Simulation summary

[r2SCAN] Ta3V2Ge3 (space group P63/mcm): ρλ product along the least favorable axis = 30.9 ×10⁻¹⁶ Ω m²
[r2SCAN] AuGaAl (space group P4/nmm): shear modulus of elasticity = 28.6 GPa, Young's modulus = 78.3 GPa, Poisson's ratio = 0.37, density ρ = 8.84 g/cm^3, modulus of hydrostatic compression = 101 GPa, Ranganathan–Ostoja-Starzewski anisotropy index = 0.47
[r2SCAN] Sc12In3Al (space group P4/mmm): principal component of the electric field gradient at the aluminum site = -0.26 ×10²¹ V/m², ηQ(Al) = 0.00, magnitude of the Al quadrupole coupling constant = 0.930 MHz, highest NQR transition frequency for Al = 0.279 MHz
[r2SCAN] SrPt4B (space group P6/mmm): optical dielectric constant (real part, 633 nm) = -2.0, imaginary dielectric function ε2(633 nm) = 21
[r²SCAN+rVV10] Cs2KInAs2 (space group Ibam): hole effective mass along the a axis = 0.80 m₀, mh* along c = 2.1 m₀, effective mass of holes in the b direction = 3.2 m₀
[r2SCAN] K5In3F14 (space group P4/mnc): conduction-band effective mass parallel to the ab plane = 0.64 m₀, conduction-band effective mass along c = 0.70 m₀
[r2SCAN] WMo5 (space group Cmmm): elastic constant C44 = 169 GPa, elastic constant C55 = 113 GPa, elastic constant C66 = 113 GPa
[r2SCAN] Zr4RhAl (space group I422) (remark: metallic, and in good metals electrons carry most of the heat): bulk modulus divided by modulus of rigidity = 4.03, longitudinal wave speed cL = 4.87 km/s, shear wave velocity = 2.10 km/s, Debye sound velocity vD = 2.38 km/s, θ_Debye = 260 K, κ_min = 0.68 W/m·K
[HSE06] BaIn2F8 (space group C2/m): calculated direct gap Eg^dir = 6.13 eV, calculated Eg (with SOC) = 6.14 eV
[r2SCAN] VNi4Ge (space group C2/m): average Bader volume per V atom = 9.2 Å³, average Bader volume per Ni atom = 11.3 Å³, average Bader volume per Ge atom = 13.0 Å³
[r²SCAN+rVV10] K2EuP2S7 (space group C2): magnetic polarization J = 0.22 T, spin polarisation P(EF) = 72 %
[r2SCAN] Dy2Au2In (space group P4/mbm): dysprosium 5d density of states at the Fermi energy per eV per dysprosium atom = 0.87, gold 5d density of states at the Fermi energy per eV per gold atom = 0.070, indium 5s density of states at the Fermi energy per eV per indium atom = 0.039, indium 5p density of states at the Fermi energy per eV per indium atom = 0.48